Calculated properties

1. Ca2ZrBiO6 (P21/c): PBEsol mass density 5.845 g/cm^3, nearest-neighbor distance averaged over all atoms 2.149 Å, lattice constant a 5.644 Å, length of lattice vector b 5.885 Å, c-axis lattice parameter 9.910 Å, β angle of the conventional unit cell 124.7 deg
2. V6TeSe (P3): r2SCAN mass density 7.702 g/cm^3, nearest-neighbor distance averaged over all atoms 2.457 Å, lattice constant a 6.786 Å, c-axis lattice parameter 8.307 Å
3. Al4CuCo2 (R-3m, rhombohedral): r2SCAN mass density 5.313 g/cm^3, nearest-neighbor distance averaged over all atoms 2.403 Å, lattice constant a 4.048 Å, c-axis lattice parameter 19.12 Å, mean Co-site bond distance (CN = 11) 2.543 Å
4. Ru2CuNiAl4 (P4mm): r2SCAN mass density 6.979 g/cm^3, nearest-neighbor distance averaged over all atoms 2.522 Å, lattice constant a 2.997 Å, c-axis lattice parameter 11.45 Å, mean Cu-site bond distance (CN = 14) 2.732 Å
5. Sn2VS4Se2 (P-3m1, trigonal): r2SCAN+D3(BJ) mass density 4.775 g/cm^3, nearest-neighbor distance averaged over all atoms 2.543 Å, lattice constant a 3.633 Å, c-axis lattice parameter 17.48 Å, mean V-site bond distance (CN = 6) 2.438 Å
6. CoAu7 (Fm-3m, cubic): r2SCAN (remark: not the ground state) mass density 17.54 g/cm^3, nearest-neighbor distance averaged over all atoms 2.887 Å, lattice constant a 8.166 Å, mean Au-site bond distance (CN = 12) 2.887 Å
7. ordered In0.8Ga0.2P (I-4, tetragonal): r2SCAN mass density 4.632 g/cm^3, nearest-neighbor distance averaged over all atoms 2.461 Å, lattice constant a 9.182 Å, c-axis lattice parameter 5.815 Å, mean P-site bond distance (CN = 4) 2.518 Å
8. IrCr9 (C2/m, monoclinic): PBEsol (remark: doubtful) mass density 9.454 g/cm^3, nearest-neighbor distance averaged over all atoms 2.428 Å, lattice constant a 12.16 Å, length of lattice vector b 3.999 Å, c-axis lattice parameter 4.970 Å, β angle of the conventional unit cell 106.3 deg
9. Au6PtIn (I4/mmm, tetragonal): r2SCAN mass density 17.58 g/cm^3, nearest-neighbor distance averaged over all atoms 2.871 Å, lattice constant a 4.058 Å, c-axis lattice parameter 17.11 Å, mean In-site bond distance (CN = 12) 2.915 Å
10. Hf2Mo (C2/m): r2SCAN mass density 12.75 g/cm^3, nearest-neighbor distance averaged over all atoms 2.757 Å, lattice constant a 10.19 Å, length of lattice vector b 4.742 Å, c-axis lattice parameter 5.892 Å, β angle of the conventional unit cell 124.0 deg
11. TaZrSe2 (P63/mmc): r2SCAN mass density 8.188 g/cm^3, nearest-neighbor distance averaged over all atoms 2.619 Å, lattice constant a 3.376 Å, c-axis lattice parameter 17.67 Å, mean Zr-site bond distance (CN = 2) 2.718 Å
12. AlTi4GeC2 (P-6m2, hexagonal): r2SCAN mass density 4.817 g/cm^3, nearest-neighbor distance averaged over all atoms 2.286 Å, lattice constant a 3.069 Å, c-axis lattice parameter 13.31 Å, mean Ti-site bond distance (CN = 3) 2.111 Å
13. AlMgAg2Sc4 (R-3m, rhombohedral): r2SCAN mass density 4.481 g/cm^3, nearest-neighbor distance averaged over all atoms 2.937 Å, lattice constant a 4.886 Å, c-axis lattice parameter 24.04 Å, mean Mg-site bond distance (CN = 8) 3.048 Å
14. PtAs2O2 (R-3m, rhombohedral): r2SCAN+rVV10 mass density 7.686 g/cm^3, nearest-neighbor distance averaged over all atoms 2.186 Å, lattice constant a 3.059 Å, c-axis lattice parameter 30.15 Å, avg. 1NN shell distance (As site) 2.421 Å
15. ordered Ba0.25Ca0.75S (Cmmm, orthorhombic), P-1 configuration: HSE06 mass density 3.124 g/cm^3, nearest-neighbor distance averaged over all atoms 2.896 Å, lattice constant a 8.355 Å, length of lattice vector b 11.80 Å, c-axis lattice parameter 4.161 Å
16. V3TiC3 (R3m, rhombohedral): r2SCAN mass density 5.488 g/cm^3, nearest-neighbor distance averaged over all atoms 2.039 Å, lattice constant a 2.970 Å, c-axis lattice parameter 28.12 Å, avg. 1NN shell distance (V site) 2.076 Å
17. AlLaBaO4 (Imma, orthorhombic): HSE06 mass density 5.520 g/cm^3, nearest-neighbor distance averaged over all atoms 2.103 Å, lattice constant a 6.385 Å, length of lattice vector b 7.365 Å, c-axis lattice parameter 9.396 Å, mean La-site bond distance (CN = 6) 2.394 Å
18. PbAg2Pd3 (Cmmm, orthorhombic): r2SCAN mass density 12.02 g/cm^3, nearest-neighbor distance averaged over all atoms 2.806 Å, lattice constant a 4.264 Å, length of lattice vector b 12.54 Å, c-axis lattice parameter 3.836 Å, mean Pb-site bond distance (CN = 12) 2.913 Å
19. SnHgAg2Te4 (Pmm2, orthorhombic): r2SCAN mass density 6.360 g/cm^3, nearest-neighbor distance averaged over all atoms 2.768 Å
20. PuTl2Cl6 (P-3m1, trigonal): PBEsol mass density 5.602 g/cm^3, nearest-neighbor distance averaged over all atoms 2.717 Å, lattice constant a 7.163 Å, c-axis lattice parameter 5.773 Å, mean Tl-site bond distance (CN = 12) 3.551 Å
21. VNbHf2N4 (P-1, triclinic), P-1 ordering, 80% unlike pairs: r2SCAN mass density 10.61 g/cm^3, nearest-neighbor distance averaged over all atoms 2.123 Å, lattice constant a 5.388 Å, length of lattice vector b 6.240 Å, c-axis lattice parameter 6.340 Å
22. PbAgY (P63/mmc, hexagonal): r2SCAN mass density 9.027 g/cm^3, nearest-neighbor distance averaged over all atoms 2.964 Å, lattice constant a 4.808 Å, c-axis lattice parameter 7.422 Å, mean Ag-site bond distance (CN = 3) 2.776 Å
23. WYF6 (Fm-3m, cubic), (001) in-plane biaxial strain of +1%: r2SCAN mass density 4.207 g/cm^3, nearest-neighbor distance averaged over all atoms 2.067 Å, shortest center-to-vertex distance in the Y coordination polyhedron 2.171 Å, longest Y–X distance (X = first-shell neighbor) 2.197 Å, strain along the (001) plane normal -0.173 %
24. GaInNa2S4 (Amm2, orthorhombic): HSE06 mass density 2.989 g/cm^3, nearest-neighbor distance averaged over all atoms 2.436 Å, lattice constant a 3.869 Å, length of lattice vector b 7.753 Å, c-axis lattice parameter 13.29 Å, avg. 1NN shell distance (S site) 2.528 Å